Calculated properties

compound	symmetry	system	method	remark	result
Al<sub>3</sub>Se<sub>2</sub>S	-	isolated sheet	PBE	doubtful	directional harmonic mean hole mass ⟨1/m<sub>h</sub>*⟩⁻¹ 2.973 mₑ
trigonal MgZnO<sub>2</sub>	P3m1, trigonal	-2% biaxial strain in the (0001) plane	LDA	-	directional harmonic mean hole mass ⟨1/m<sub>h</sub>*⟩⁻¹ 0.880 mₑ; E<sub>strained</sub> − E<sub>unstrained</sub> 6.618 meV/atom; average in-plane stress (σ<sub>xx</sub> + σ<sub>yy</sub>)/2 (tensile > 0) -4.564 GPa
AuBiO2	P3m1	-	LDA	-	directional harmonic mean hole mass ⟨1/m<sub>h</sub>*⟩⁻¹ 1.079 mₑ
cubic PbZrO3	Pm-3m	-	PBE	doubtful	directional harmonic mean hole mass ⟨1/m<sub>h</sub>*⟩⁻¹ 1.635 mₑ
monoclinic AuInS<sub>3</sub>	C2/c, monoclinic	-	PBE+D3(BJ)	-	directional harmonic mean hole mass ⟨1/m<sub>h</sub>*⟩⁻¹ 0.988 mₑ
rhombohedral Al<sub>2</sub>AsSb	R3m, rhombohedral	-	PBE+D3	-	directional harmonic mean hole mass ⟨1/m<sub>h</sub>*⟩⁻¹ 0.193 mₑ; Hill shear modulus 34.75 GPa; E<sub>Hill</sub> 87.14 GPa; C11 110.3 GPa; C12 35.00 GPa
monoclinic GeSi<sub>2</sub>N<sub>4</sub>	P2<sub>1</sub>/m, monoclinic	-	PBEsol	-	directional harmonic mean hole mass ⟨1/m<sub>h</sub>*⟩⁻¹ 1.123 mₑ
CaLa2TiO6	P21/c	+0.75% uniaxial strain along [010]	PBEsol	doubtful	directional harmonic mean hole mass ⟨1/m<sub>h</sub>*⟩⁻¹ 2.961 mₑ
trigonal Pb<sub>2</sub>Sc<sub>2</sub>Se<sub>5</sub>	P-3m1, trigonal	-	rev-vdW-DF2	doubtful: the gap is so narrow that the bands may be inverted	directional harmonic mean hole mass ⟨1/m<sub>h</sub>*⟩⁻¹ 0.412 mₑ
brannerite-type CdV<sub>2</sub>O<sub>6</sub>	-	-	AM05	-	directional harmonic mean hole mass ⟨1/m<sub>h</sub>*⟩⁻¹ 1.127 mₑ
monoclinic TaVO<sub>5</sub>	P2<sub>1</sub>/m, monoclinic	-	r2SCAN	-	directional harmonic mean hole mass ⟨1/m<sub>h</sub>*⟩⁻¹ 2.421 mₑ
orthorhombic GeSi<sub>7</sub>	Pmm2, orthorhombic	+4.5% shear strain between [100] and [010]	PBE	doubtful: the gap is so narrow that the bands may be inverted	directional harmonic mean hole mass ⟨1/m<sub>h</sub>*⟩⁻¹ 0.197 mₑ
orthorhombic SrPb<sub>2</sub>Zr<sub>3</sub>O<sub>9</sub>	Amm2, orthorhombic	-	mBJ	doubtful	directional harmonic mean hole mass ⟨1/m<sub>h</sub>*⟩⁻¹ 1.964 mₑ
Mg2HfZrO6	Fm-3m	-	PBE	doubtful	directional harmonic mean hole mass ⟨1/m<sub>h</sub>*⟩⁻¹ 1.642 mₑ
tetragonal LuSbN<sub>2</sub>F<sub>2</sub>	P-4m2, tetragonal	-	PBE+rVV10L	doubtful	directional harmonic mean hole mass ⟨1/m<sub>h</sub>*⟩⁻¹ 2.348 mₑ
CaMnSe2	I41/amd	-	LDA	doubtful	directional harmonic mean hole mass ⟨1/m<sub>h</sub>*⟩⁻¹ 0.612 mₑ
monoclinic PbZnSe<sub>2</sub>	Cm, monoclinic	-	LDA	-	directional harmonic mean hole mass ⟨1/m<sub>h</sub>*⟩⁻¹ 0.251 mₑ
orthorhombic Pb<sub>2</sub>HfTiO<sub>6</sub>	Imm2, orthorhombic	-	mBJ	-	directional harmonic mean hole mass ⟨1/m<sub>h</sub>*⟩⁻¹ 0.603 mₑ
cubic Li<sub>5</sub>BiO	F-43m, cubic	at 2 GPa	PBEsol	-	directional harmonic mean hole mass ⟨1/m<sub>h</sub>*⟩⁻¹ 0.136 mₑ
Ba2ZrTiO6	P4/mmm	-	PBEsol	doubtful	directional harmonic mean hole mass ⟨1/m<sub>h</sub>*⟩⁻¹ 1.171 mₑ
melilite-type Sr<sub>2</sub>MgGe<sub>2</sub>O<sub>7</sub>	-	-0.5% uniaxial strain along [001]	PBEsol	doubtful	directional harmonic mean hole mass ⟨1/m<sub>h</sub>*⟩⁻¹ 5.589 mₑ
CdHg5Te6	C2	-	PBE	-	directional harmonic mean hole mass ⟨1/m<sub>h</sub>*⟩⁻¹ 0.588 mₑ
hexagonal SnBeS<sub>2</sub>	P-6m2, hexagonal	-	r2SCAN+rVV10+SOC	doubtful	directional harmonic mean hole mass ⟨1/m<sub>h</sub>*⟩⁻¹ 1.670 mₑ
InAlO3	R32	-	PBE	doubtful	directional harmonic mean hole mass ⟨1/m<sub>h</sub>*⟩⁻¹ 1.814 mₑ
SbI3	P63	-2.4% uniaxial strain along [11-20]	r2SCAN+D3(BJ)	-	directional harmonic mean hole mass ⟨1/m<sub>h</sub>*⟩⁻¹ 3.280 mₑ; E<sub>strained</sub> − E<sub>unstrained</sub> 1.259 meV/atom; axial stress under uniaxial loading (tensile positive) -0.389 GPa
CuGaSSe	Cc	at 2 GPa	PBEsol	-	directional harmonic mean hole mass ⟨1/m<sub>h</sub>*⟩⁻¹ 0.242 mₑ
rhombohedral Al<sub>2</sub>Ga<sub>2</sub>PAs<sub>3</sub>	R3m, rhombohedral	-	PBEsol	-	directional harmonic mean hole mass ⟨1/m<sub>h</sub>*⟩⁻¹ 0.162 mₑ
trigonal In<sub>2</sub>GaP<sub>3</sub>	P3m1, trigonal	+0.75% uniaxial strain along [0001]	LDA	-	directional harmonic mean hole mass ⟨1/m<sub>h</sub>*⟩⁻¹ 0.132 mₑ
monoclinic Ga<sub>3</sub>AlO<sub>6</sub>	Cm, monoclinic	+1.2% uniaxial strain along [100]	PBE	-	directional harmonic mean hole mass ⟨1/m<sub>h</sub>*⟩⁻¹ 3.304 mₑ
HfTi3O8	Pm	-	GFN1-xTB (tight binding)	doubtful: it relaxed to a cell whose proportions differ from the given one's by over 8%	directional harmonic mean hole mass ⟨1/m<sub>h</sub>*⟩⁻¹ 1.487 mₑ
WMo4S10	Cm	+3% biaxial strain in the (100) plane, other dimensions held	PBE+D3(BJ)	-	directional harmonic mean hole mass ⟨1/m<sub>h</sub>*⟩⁻¹ 0.635 mₑ; E<sub>strained</sub> − E<sub>unstrained</sub> 20.75 meV/atom; average in-plane stress (σ<sub>xx</sub> + σ<sub>yy</sub>)/2 (tensile > 0) 6.285 GPa
monoclinic Ge<sub>4</sub>SSe<sub>7</sub>	C2, monoclinic	-	r2SCAN+D3(BJ)	-	directional harmonic mean hole mass ⟨1/m<sub>h</sub>*⟩⁻¹ 0.537 mₑ